Simulation summary

With SCAN+rVV10, we obtain for a Ba2PrSbO6(10-10) slab [R-3, #148] (slab thickness = 3.5 Å) (remark: doubtful: it includes the strain energy of another functional's geometry) a surface energy per unit area of 1.21 J m⁻².

Calculations on a LaFe2PN(100) slab [Cmcm, #63] (slab thickness = 7.5 Å) with AM05 (remark: doubtful: it includes the strain energy of another functional's geometry) yield a surface energy per unit area of 2.03 J m⁻².

With HSE06, we obtain for a GaB2P2Sb(11-20) slab [P3m1, #156] (slab thickness = 9.0 Å) (remark: doubtful: it includes the strain energy of another functional's geometry) a surface energy per unit area of 0.82 J m⁻².

Calculations on a rock-salt chromium mononitride(001) slab (slab thickness = 18.2 Å) with TM (remark: not the ground state) yield a surface energy per unit area of 1.63 J m⁻².

With r²SCAN, we obtain for a CaBe2Ge2-type SrPd2Sb2(100) slab (slab thickness = 11.6 Å) a surface energy per unit area of 0.71 J m⁻².

With MACE-MPA-0 (machine-learned potential), we obtain for a CaCo2Sb2(100) slab [I4/mmm, #139] (slab thickness = 8.5 Å) a surface energy per unit area of 0.73 J m⁻².

Calculations on a rock-salt indium monoselenide(001) slab (slab thickness = 11.6 Å) with r2SCAN+SOC yield a surface energy per unit area of 0.23 J m⁻².

With PBEsol, we obtain for a BaPdGa(001) slab [P2_13, #198] (slab thickness = 10.2 Å) a surface energy per unit area of 0.77 J m⁻².